Computed values

Y2CrGaC in P4/mmm
functional: r2SCAN
product of resistivity and electron mean free path along the least favourable axis: 39.0 ×10⁻¹⁶ Ω m²

tetragonal Pd12Au3Al in P4/mmm
functional: r2SCAN
product of resistivity and electron mean free path along the least favourable axis: 9.42 ×10⁻¹⁶ Ω m²
current spin polarisation P: 3 %

rhombohedral SrMg2Ga4Al in R-3m
functional: r2SCAN
product of resistivity and electron mean free path along the least favourable axis: 44.6 ×10⁻¹⁶ Ω m²

tetragonal ScAgGe2 in P4/mmm
functional: r2SCAN
product of resistivity and electron mean free path along the least favourable axis: 11.6 ×10⁻¹⁶ Ω m²